RbTlZrTe3 (space group P21/m) was studied in r2SCAN+rVV10, where its electrons per atom (filled shells, Te 5s) equals 1.8, its band centre from the valence band top (filled shells, Te 5s) equals -10.82 eV, its electrons per atom (filled shells, Te 5p) equals 4.6 and its band centre from the valence band top (filled shells, Te 5p) equals -2.30 eV.

Within r2SCAN+rVV10, C<sub>18</sub>H<sub>14</sub>CuN<sub>8</sub> (space group P-1) is found to have an electron density of states mass of 11 m_e, an effective density of conduction states at 300 K of 9.4e+20 per cm³, a distance to the next conduction band of its spin of 0.96 eV, a distance to the conduction bottom of the other spin of 1.00 eV, a hole mass of 18 m_e and a hole density of states mass of 9.3 m_e.

Within DFT-r2SCAN, Pd<sub>3</sub>Ag<sub>13</sub> (space group Amm2) is found to have a plasma frequency of 6.90 eV, a rms Fermi velocity of 11.0 ×10⁵ m/s, a resistivity times mean free path of 11.8 ×10⁻¹⁶ Ω m², a lowest plasma frequency of 6.65 eV, a highest plasma frequency of 7.29 eV and a resistivity times mean free path along best axis of 10.8 ×10⁻¹⁶ Ω m².

SrBiMn<sub>2</sub>O<sub>6</sub> (space group Cm) was studied in r2SCAN+U, where its states at the Fermi level per eV per atom of its element (Sr 4d) equals 0.003, its states at the Fermi level per eV per atom of its element (Bi 6s) equals 0.004, its states at the Fermi level per eV per atom of its element (Bi 6p) equals 0.005, its states at the Fermi level per eV per atom of its element (Mn 3d) equals 0.30 and its states at the Fermi level per eV per atom of its element (O 2p) equals 0.070.

Ba<sub>4</sub>ZnAl<sub>3</sub> (space group Pmm2) was studied in DFT-r2SCAN, where its elastic constant (C11) equals 68.6 GPa, its elastic constant (C12) equals 4.0 GPa, its elastic constant (C13) equals 9.4 GPa, its elastic constant (C22) equals 45.7 GPa, its elastic constant (C23) equals 20.2 GPa and its elastic constant (C33) equals 33.0 GPa.

Within r2SCAN shifted to the HSE06 gap + SOC, TlCaSbI6 (space group P312) is found to have a refractive index at long wavelengths of 2.39, an electronic permittivity of 5.69, a refractive index at 589 nm of 2.72, a birefringence at long wavelengths of 0.002, a birefringence at 589 nm of 0.004 and an onset of direct absorption at 1 per μm of 2.44 eV.

La<sub>2</sub>RhSn<sub>3</sub> (space group Cm) was studied in DFT-r2SCAN, where its absorption of a small sphere in water (400 to 700 nm) equals 15 μm²/μm³ and its absorption of a small sphere in water (700 to 1350 nm) equals 4.9 μm²/μm³.

Within DFT-r2SCAN, La<sub>3</sub>CoNi (space group C2/m) is found to have a magnetisation of 0.040 T and a spin polarisation at Fermi level of 0.0 %.

Ni<sub>5</sub>InGa<sub>2</sub> (space group I4/mmm) was studied in DFT-r2SCAN, where its unscreened plasma energy of free electrons equals 5.01 eV, its least unscreened plasma energy over polarisations equals 4.57 eV, its lowest plasmon equals 14.93 eV, its plasmonic quality −ε1/ε2 at 633 nm equals 0.53, its sunlight absorbed by an opaque piece equals 39 % and its daylight through a 10 nm film equals 38 %.

AgRhBr<sub>4</sub> (space group C2/m) was studied in r2SCAN+rVV10, where its energy above hull equals 42 meV/atom, its cohesive energy equals 2.97 eV/atom and its density equals 5.83 g/cm³.

La2Rh3Bi2 (space group I213) was studied in DFT-r2SCAN, where its mean Bader basin volume (La) equals 22.6 Å³, its mean Bader basin volume (Rh) equals 21.5 Å³ and its mean Bader basin volume (Bi) equals 31.6 Å³.

PaTi<sub>4</sub>S<sub>8</sub> (space group R-3m) was studied in DFT-r2SCAN, where its volume equals 20.0 Å³ per atom.